Simulation summary

Crystal, Symmetry, Case, Functional, Remark, Result
"6-atom Ti cluster on clean Si(100), p(2×2) asymmetric-dimer reconstruction", -, "lowest-lying isomer found, unreacted with the support", DFT (PBEsol), "the same calculation in r2SCAN+rVV10 missed its lab check; an atom lies within the surface; a larger cell may hold a lower, longer shape; rests on an intact structure that is metastable against reacting with the surface; a cluster fell apart in this method; the flat form isn't level", "energy released per atom when isolated adatoms aggregate into the cluster (positive if exothermic) -0.10 eV; adatom detachment energy (one atom, final state an isolated adatom) 0.06 eV; energy per atom relative to the bulk metal -0.06 eV; binding energy per atom relative to free atoms (positive = bound) 5.88 eV; fragmentation energy into adsorbed clusters of 3 and 3 atoms 0.83 eV"
short-circuited SrIrO3/PbZr0.5Ti0.5O3/SrIrO3 (001) capacitor with a tetragonal P4mm film and SrO-terminated electrodes, -, "17 cation planes thick, ending in (Zr,Ti)O2, ordered alloy, cubic perovskite SrIrO3 strained to fit the film, abrupt single-domain model, planes counted from the interface that the polarization points away from", r2SCAN+rVV10, not checked against measurements, out-of-plane polar offset Δz(cation–anion) at cation plane 7 0.28 Å; out-of-plane polar offset Δz(cation–anion) at cation plane 8 0.36 Å; out-of-plane polar offset Δz(cation–anion) at cation plane 9 0.27 Å; out-of-plane polar offset Δz(cation–anion) at cation plane 10 0.36 Å; out-of-plane polar offset Δz(cation–anion) at cation plane 11 0.28 Å; out-of-plane polar offset Δz(cation–anion) at cation plane 12 0.36 Å
MgCl2(10-14) facet, -, "reaction Mg* + 2 Cl* + 2 HI(g) → Mg vacancy + MgI2(g) + 2 HCl(g) at a top Mg atom (originally bonded to 5 Cl), 1.56 nm² slab cell", RPBE//r2SCAN+rVV10, r2SCAN+rVV10 missed its lab check on which materials etch, energy change of the overall reaction per etched atom 1.85 eV
interstitial H at the Σ11 (113)[1-10] symmetric tilt grain boundary in fluorite CoSi2, -, one solute atom per 0.94 nm², RPBE, not checked against measurements; the fracture surfaces are metastable, "Rice-Wang change in work of separation per solute atom, solute at its most stable site on either fracture surface (negative if embrittling) -0.75 eV"
isolated neutral B–Ni atom pair, -, "lowest state found, referenced to the free atoms", scalar-relativistic LDA, not checked against measurements, pair potential V(r) at r = 0.1 Å 9933.9 eV; pair potential V(r) at r = 0.125 Å 6917.7 eV; pair potential V(r) at r = 0.15 Å 5033.4 eV; pair potential V(r) at r = 0.2 Å 2872.1 eV; pair potential V(r) at r = 0.25 Å 1759.5 eV; pair potential V(r) at r = 0.3 Å 1145.5 eV
monoclinic ZrO2, -, "Ru substitutional on Zr, N↑ − N↓ equivalent to 1 μB at q = -1 and 0 μB at q = -2", r2SCAN meta-GGA, the host also self-traps holes; such energies were too low in their lab check, "photon energy of vertical emission on hole capture at charge -2, if radiative 2.42 eV; E_abs for hole photoemission to the valence band from q = -1 (vertical) 4.08 eV"
"NH2/NH-terminated β-Si3N4(0001) (6.0 NH2 nm⁻², 6.0 NH nm⁻²)", -, "reaction N-H* + MoCl5 → N-MoCl4* + HCl (first ligand exchange), in-plane supercell area 1.50 nm²", rev-vdW-DF2//r2SCAN+rVV10, r2SCAN+rVV10 missed its lab check on barriers; a lower path may exist; includes a rearrangement after desorption, overall kinetic barrier for reaction and desorption (largest cumulative climb between any state and a later one) 0.48 eV
(101) surface of α-cristobalite SiO2 with 4.9 Q³ silanols/nm², -, "band of the rock of CH3 bonded to Si (the highest in wavenumber of 4 such; one mode per cell) at the reacting site after the step O-H* + SiMe3Cl → O-SiMe2Cl* + CH4, 1.6 nm² per periodic cell", rev-vdW-DF2, not checked against measurements; the product may have lower forms, surface-normal component of the infrared intensity per cell 0.0 km/mol
gas-phase dissociation Ti(OMe)3(SMe)⁻ → Ti(OMe)3 + SMe⁻, -, -, ωB97M-V//ωB97X-D3(BJ), not checked against measurements, energy change on dissociation at 0 K 1.96 eV
CH2CH(CH)O* + O* → CH2CH(C)O* + OH* on Mo(111), -, -, harmonic transition-state theory on r2SCAN+rVV10//rev-vdW-DF2, the same calculation in rev-vdW-DF2 missed its lab check on barriers, "common logarithm of the rate constant of the forward reaction in s⁻¹ per site, at 200 °C and unit coverages 2.0; common logarithm of the rate constant of the forward reaction in s⁻¹ per site, at 300 °C and unit coverages 4.0; common logarithm of the rate constant of the forward reaction in s⁻¹ per site, at 400 °C and unit coverages 5.4; log10 of the reverse rate constant in s⁻¹ at 300 °C, per site at unit coverages 2.5"
monoclinic P21/c HfO2, -, "in-plane cell vectors of the polar phase's (001) plane scaled by +2% biaxial strain, own orientation of lowest energy", r2SCAN meta-GGA, not checked against measurements, smallest pseudocubic lattice constant 5.128 Å; intermediate axis length of the pseudocubic unit cell 5.130 Å; maximum pseudocubic lattice parameter 5.352 Å
"wurtzite Al0.75Sc0.25N doped with Si (6.25% of cation sites), charge-compensated by cation vacancies (2.08% of cation sites)", -, "(0001) film, equibiaxial strain +3%, one SQS realization (Al32Sc12Si3N48), single polarization domain", r2SCAN meta-GGA, not checked against measurements; functionals disagree widely, piezoelectric stress coefficient e33 3.11 C/m2
"loss of one H atom from adsorbed CH2CC to the Cu(111) surface, leaving CHCC* and H*", -, -, r2SCAN+rVV10//rev-vdW-DF2, not checked against measurements, "energy change of the surface reaction, each species adsorbed on its own 0.65 eV"
4H-SiC, P63mc, "native C interstitial paired with a Sc substitutional on Si, 4H structure, net charge -2, Cs-symmetric geometry", RPBE at r2SCAN's lattice, -, C–C bond length at the defect 1.389 Å
a-InGaO (In:Ga = 3:1), -, "O atom (bonded to 3 In and 1 Ga; 3.25 Å from the defect) at interstitial H (charge +1; as a hydroxyl; nearest metals In at 2.4 Å, Ga at 2.6 Å, In at 2.7 Å, In at 2.9 Å and Ga at 3.2 Å)", r2SCAN meta-GGA, such values missed their lab check; a learned potential made the glass, nuclear quadrupole coupling constant C_Q of ¹⁷O -1.91 MHz; asymmetry parameter η of the electric field gradient tensor 0.68
elementary step SiClF* + * → SiCl* + F* on tetragonal MoSi2(112) with Si termination, -, -, RPBE//rev-vdW-DF2, not checked against measurements; the surface itself rearranges, "energy change of the surface reaction, each species adsorbed on its own -0.29 eV"